We ran MACE-MPA-0 (machine-learned potential) on LaPd2Hg2 (Fmmm) and found that its elastic constant C11 is 72.86 GPa, its elastic constant C12 is 76.53 GPa, its elastic constant C13 is 55.70 GPa, its elastic constant C33 is 87.28 GPa and its elastic constant C44 is 7.04 GPa. We ran LDA on the (001) surface of Ge5Si (C2/m) (10.2 Å film, hydrogen-capped) and found that its EA is 3.72 eV. When Mo3Zn2N (P4_132) is calculated with r²SCAN, the E_f is -0.20 eV/atom. When RuNi4Ga5 (P4/mmm) is calculated with r²SCAN+rVV10, the E_f is -0.38 eV/atom. When an Al-on-Si substitution (site 2 of 3) in Si7CGe6 (R3) (1 in 14) is calculated with HSE (remark: doubtful: it includes the strain energy of another functional's geometry), the energy of substitution is 0.35 eV. When the (100) surface of Ti4InGa (C2/m) (13.5 Å film) is calculated with mTASK, the theoretical Eg is 0.00 eV. When a neutral vacant Ge site in Ni3GeSi2 (P2_1/m) (24-atom cell, from the pure elements) is calculated with r²SCAN+rVV10, the formation enthalpy is 1.03 eV. We ran HSE06+D3(BJ) on Sn3PtS4Se4 (Pm) and found that its theoretical width of the largest electronic gap close to EF is 1.328 eV and its theoretical ε(lowest unoccupied) − ε(highest occupied) is 1.328 eV. We ran HSE on a Co4Pd(11-20) slab (R-3m) (5.1 Å film) and found that its work function Φ is 4.34 eV. We ran optB88-vdW on Sn3WSe8 (P-3m1) and found that its density of electronic states g(E) within roughly 0.4 eV on either side of the Fermi level is 0.462 states/eV per atom. When a neutral Au-on-Sc antisite defect in ScPdAuAg (I-4m2) (32-atom cell, from the pure elements) is calculated with PET-OMat-S (machine-learned potential), the formation enthalpy is 1.79 eV. When an As-on-Te substitution (next to 4 Cd) in ordered Cd0.6Hg0.4Te (Cm) (1 in 15) is calculated with HSE (remark: doubtful: it includes the strain energy of another functional's geometry), the energy of substitution is 1.76 eV. We ran SevenNet-l3i5 (machine-learned potential) on BaSrPt4GeSb3 (I2_12_12_1) and found that its highest Γ-point phonon frequency of the simulation cell is 168.3 cm⁻¹. When Cd substituting for Sc (site 2 of 2) in Sc2BiSbTe6 (P1) (1 in 6) is calculated with SevenNet-0+D3(BJ) (machine-learned potential), the energy of substitution is 2.48 eV. When a NbPd4(100) slab (I4/m) (9.4 Å film) is calculated with r²SCAN, the surface energy σ is 2.11 J/m2. We ran r²SCAN on a neutral vacant N site in Hf2AlN MAX phase (P6_3/mmc) (32-atom cell) and found that its density of electronic states g(E) within roughly 0.4 eV on either side of the Fermi level is 0.430 states/eV per atom.